atomic Ni on a single HfS2 sheet (1T polytype, isolated adatom) was studied in transition-state theory on r2SCAN+rVV10 (remark: this method missed its lab check on barriers), where its single-path hopping rate in the most favourable direction at 25 °C equals 4.1e-05 s⁻¹, its single-path hopping rate in the most favourable direction at 100 °C equals 0.11 s⁻¹, its single-path hopping rate in the most favourable direction at 250 °C equals 850 s⁻¹ and its single-path hopping rate in the most favourable direction at 400 °C equals 120000 s⁻¹.

a single Mo adatom on W(100) was studied in transition-state theory on RPBE with r2SCAN+rVV10's prefactor (remark: the same calculation in r2SCAN+rVV10 missed its lab check on barriers), where its single-path hopping rate in the most favourable direction at 25 °C equals 4.2e-19 s⁻¹, its single-path hopping rate in the most favourable direction at 100 °C equals 7.2e-13 s⁻¹, its single-path hopping rate in the most favourable direction at 250 °C equals 9.4e-06 s⁻¹ and its single-path hopping rate in the most favourable direction at 400 °C equals 0.083 s⁻¹.

Within transition-state theory on rev-vdW-DF2 with r2SCAN+rVV10's prefactor, a single Rh adatom on bare β-Si3N4(0001) (remark: the same calculation in r2SCAN+rVV10 missed its lab check on barriers; the surface is metastable, as it has a lower form) is found to have a single-path hopping rate in the most favourable direction at 25 °C of 1.2e-24 s⁻¹, a single-path hopping rate in the most favourable direction at 100 °C of 2.9e-17 s⁻¹, a single-path hopping rate in the most favourable direction at 250 °C of 7.4e-09 s⁻¹ and a single-path hopping rate in the most favourable direction at 400 °C of 0.00034 s⁻¹.

a single Mo adatom on Cu(111) under 1.5% of biaxial compression was studied in transition-state theory on r2SCAN+rVV10 (remark: not checked against measurements; only a scale, as the barrier is under 3 kT), where its single-path hopping rate in the most favourable direction at 25 °C equals 5.6e+11 s⁻¹, its single-path hopping rate in the most favourable direction at 100 °C equals 6.5e+11 s⁻¹, its single-path hopping rate in the most favourable direction at 250 °C equals 7.7e+11 s⁻¹ and its single-path hopping rate in the most favourable direction at 400 °C equals 8.5e+11 s⁻¹.